tetragonal SrTiO3 [I4/mcm, no. 140], Mg–F defect pair (Mg_{Ti}–F_{O}), charge -1, on the O site with 2 Ti at 1.96 Å and 4 Sr at 2.76 Å, atom: Sr with 1 F at 2.60 Å and 11 O at 2.66 to 2.87 Å, 2.6 Å from the defect; r2SCAN ΔSCF (remark: such values missed their lab check, which had only other elements); core-level Sr 3d binding-energy shift (relative to the perfect crystal) 0.18 eV; initial-state part of the Sr 3d shift (relative to the perfect crystal) 0.15 eV; final-state (screening) part of the Sr 3d shift (relative to the perfect crystal) 0.03 eV
m-ZrO2, Sr–Al defect pair (Sr_{Zr}–Al_{Zr}), charge -3, atom: Sr with 7 O at 2.30 to 2.57 Å, part of the defect; PBEsol ΔSCF on r2SCAN geometries (remark: such values missed their lab check, which had only other elements); core-level Sr 3d binding-energy shift (relative to Sr on Zr's site at charge -2) 0.20 eV